| compound | case | functional | remark | result |
|---|---|---|---|---|
| interstitial molecular O2 in amorphous gallium zinc oxide (Ga:Zn = 2:1) | adjacent to a void, where the charge 0 state is a triplet O2 molecule with no metal bound to either O, Fermi energy at the conduction band edge, relative to gaseous O2 | HISS | a learned potential made the glass; not checked against measurements, and a related check on crystals missed; without dispersion; one site in one model | energy of formation for charge state 0 0.69 eV; energy of formation for charge state -1 -0.68 eV; energy of formation for charge state -2 -2.22 eV |
| bixbyite indium oxide | Ti atom occupying an In lattice site next to a N atom occupying an O lattice site, charge +3, spin 1/2, on the In site with 6 O at a mean 2.19 Å, about C1 symmetry, nucleus: O with 1 N at 1.34 Å and 1 Ti at 1.98 Å, 1.34 Å from the atom with the most spin | HSE06 | - | PAW-sphere p spin population of the atom 0.219 electrons |
| interstitial H near the interfaces of Hf0.5Zr0.5O2 on an interfacial SiO2 layer on Si(001) | 1.3 Å inside amorphous SiO2 from interface 1 between SiO2 and the upper (001) surface of Si, coordinated by 1 Si (q = +1) or 1 Si (q = -1) | HISS | one site in one model; its rebonding leaves an atom further out short of a bond; not converged with the cell's size; its depth differs with its charge; the same calculation in HSE06 missed its lab check | effective electron correlation energy, U_eff, of the defect in charge state 0 0.50 eV |
| Bi adatom at a close-packed Ag(100) step | - | transition-state theory on RPBE with r2SCAN+rVV10's prefactor | the same calculation in r2SCAN+rVV10 missed its lab check on barriers | hopping rate per path along the step edge, at its foot, at 25 °C 2.6e+07 s⁻¹; hopping rate per path along the step edge, at its foot, at 100 °C 2.4e+08 s⁻¹; hopping rate per path along the step edge, at its foot, at 250 °C 3e+09 s⁻¹; hopping rate per path along the step edge, at its foot, at 400 °C 1.2e+10 s⁻¹ |
| bare W(110) facet | reaction Ti(NMe2)3* → Ti(NMe2)2* + NMe2* (further dissociation; following Ti(NMe2)4 → Ti(NMe2)3* + NMe2*; the grafted Ti is bonded to four W of the surface), cell cross-section 1.13 nm² parallel to the surface | rev-vdW-DF2//r2SCAN+rVV10 | not checked against measurements | forward reaction barrier, Ea,fwd 0.34 eV; reverse barrier height Eb,rev 0.46 eV |
| bare (111)-oriented rhodium surface | Cl atom (bonded to Mo, and to 2 Rh of the surface; one of 2 alike) of intact adsorbed MoCl5, adsorbed at a surface density of 1.01 × 10¹⁴ per cm² | RPBE ΔSCF on r2SCAN+rVV10 geometries | not checked against measurements; includes a rearrangement of the slab | Cl 2p3/2 binding energy shift relative to Cl bonded to H in gas-phase HCl (work function of the adsorbate-free surface added) -3.76 eV |
| substrate-free graphene | one impact of a neutral 50 eV Ar atom, perpendicular impact on a slab at 0 K, lateral offsets of 0.76 and 0.86 Å from two uppermost C atoms, depth positive below the highest host atom and negative above | r2SCAN molecular dynamics | one trajectory, not a mean | depth coordinate of the projectile at time 29.4 fs -0.08 Å; depth coordinate of the projectile at time 43.2 fs 0.57 Å; depth coordinate of the projectile at time 73.1 fs 1.76 Å; depth coordinate of the projectile at time 101.5 fs 3.02 Å; depth coordinate of the projectile at time 133.1 fs 4.84 Å; depth coordinate of the projectile at time 153.3 fs 6.10 Å |
| fluorinated m-HfO2(001) with 7.6 bridging F/nm² | Cl atom (bonded to Hf of the surface) of reacted HCl (split into Cl (on Hf) and H (on O)), adsorbed at a surface density of 0.95 × 10¹⁴ per cm² | r2SCAN on r2SCAN+rVV10 geometries | one of several forms of this termination; the surface is metastable, as it has a lower form; other products may be lower | ground-state q_Bader(Cl) -0.66 e; net Bader charge of the core-ionized chlorine atom, core-hole charge included 0.08 e; Bader electron gain ΔN of the adsorbate in response to core ionization (overestimates the transferred charge) 0.26 |